DFT-PBEsol run on Bi2GeO5 (Cmc21), -0.75% biaxial strain in the (100) plane finished: lowest zone-center optical phonon frequency (negative if imaginary) = 61.55 cm-1, one-third of the trace of the high-frequency dielectric tensor = 5.456, n_∞ (orientational average) = 2.336
DFT-PBEsol run on PbSrSO6 (#149), constrained to the SrGeSO6 lattice finished: lowest zone-center optical phonon frequency (negative if imaginary) = -101.4 cm-1, one-third of the trace of the high-frequency dielectric tensor = 3.857, n_∞ (orientational average) = 1.964, n_e − n_o = -0.202
PET-OMat-S (machine-learned potential) run on NiCo2Zr2 (#71) finished: lowest zone-center optical phonon frequency (negative if imaginary) = 115.8 cm-1
r2SCAN+D3(BJ) run on Cs2TeO3 (#150) finished: lowest zone-center optical phonon frequency (negative if imaginary) = 47.32 cm-1, one-third of the trace of the high-frequency dielectric tensor = 2.850, n_∞ (orientational average) = 1.688, n_e − n_o = -0.036
SevenNet-0 (machine-learned potential) run on wolframite-type TaScO4, (010) biaxial strain, ε_∥ = +1.5%, ε_⊥ = 0 finished: lowest zone-center optical phonon frequency (negative if imaginary) = 93.99 cm-1
DFT-PBEsol run on TiSc3N4 (#65) finished: lowest zone-center optical phonon frequency (negative if imaginary) = 200.4 cm-1, λ_ep = 0.294, average distance an electron travels between collisions at 300 K = 12.83 nm
SevenNet-0 (machine-learned potential) run on Al2In3P2Sb3 (#160), ε_biax = +1.5% in the (0001) plane finished: lowest zone-center optical phonon frequency (negative if imaginary) = 28.38 cm-1
DFT-PBEsol run on Ga2Ca3O6 (#139) finished: lowest zone-center optical phonon frequency (negative if imaginary) = 63.23 cm-1, one-third of the trace of the high-frequency dielectric tensor = 4.104, n_∞ (orientational average) = 2.026, n_e − n_o = -0.060